PET-OMat-S (machine-learned potential) gives MoWO6 (space group P4cc, tetragonal) (ε_biax = -1.5% in the (001) plane) an elastic strain energy of 2.972 meV atom⁻¹ and an average in-plane stress (σ_xx + σ_yy)/2 (tensile > 0) of -2.396 GPa. PET-OMat-S (machine-learned potential) predicts that Pt3Co2Al5 (space group C2/m) has a bulk modulus of 170 GPa. PBE+D3 predicts that GeSiO4 (space group P2_1, monoclinic) (ε_biax = -2.4% in the (100) plane) has a volume of 13.5 A^3/atom. TPSS predicts that HfTi2CN2 (space group P3m1, trigonal) has a density of states within about 0.2 eV of the Fermi energy of 0.368 states/eV per atom. GLLB-SC gives GeSi5N8 (space group I-4, tetragonal) ((110) in-plane biaxial strain of +2%, no out-of-plane cell relaxation) (remark: doubtful) a hole conductivity effective mass (directional harmonic mean) of 1.294 m0. optB88-vdW predicts that Ge3SnTi2O9 (space group P4/mmm, tetragonal) has a computed bandgap of 1.43 eV. revPBE gives NaNbO2 (space group P-3m1) a density of states within about 0.4 eV of the Fermi energy of 0.459 states/eV per atom. DFT (PBEsol) predicts that CaF2-type CoSi2 ((001) in-plane biaxial strain of -3%, no out-of-plane cell relaxation) has a density of states within about 0.2 eV of the Fermi energy of 0.321 states/eV per atom, a mean Fermi velocity ⟨v_F⟩ of 7.757 10⁵ m/s, an elastic strain energy of 32.52 meV atom⁻¹ and an average in-plane stress (σ_xx + σ_yy)/2 (tensile > 0) of -14.86 GPa.